Computed values

At the HSE06 level, Sr<sub>2</sub>SbBr [No. 166] shows a unit-cell parameter a of 4.803 angstrom, a length of lattice vector c of 22.41 angstrom, a density of 4.194 g/cm3, a mean nearest-neighbour (NN) spacing of 3.293 angstrom and a minimum atomic pair distance r<sub>min</sub> of 3.239 angstrom. According to r2SCAN, TiNb4TaC6 [P1] has a unit-cell parameter a of 3.151 angstrom, a lattice parameter b of 6.305 angstrom and a length of lattice vector c of 7.045 angstrom. According to HSE06, PtSr<sub>2</sub>H<sub>6</sub> [No. 64] has a unit-cell parameter a of 13.74 angstrom, a lattice parameter b of 5.648 angstrom, a length of lattice vector c of 5.649 angstrom, a density of 5.700 g/cm3, a mean nearest-neighbour (NN) spacing of 2.013 angstrom and a minimum atomic pair distance r<sub>min</sub> of 1.652 angstrom. At the r2SCAN level, tin incorporated on the indium sublattice in InCu<sub>2</sub>Ba [No. 166] (1 in every 8 substituted) shows a unit-cell parameter a of 4.518 angstrom, a length of lattice vector c of 17.05 angstrom, a mean dopant-site bond length (CN = 6) of 2.636 angstrom and a relative variation of the volume per atom of -0.135 %.